Simulation summary

Crystal	Symmetry	System	Theory	Surface energy per unit area [J m-2]
(11-20) Ir3Zn surface	P-6m2, No. 187	slab thickness = 8.2 Å	MACE-MPA-0 (machine-learned potential)	2.25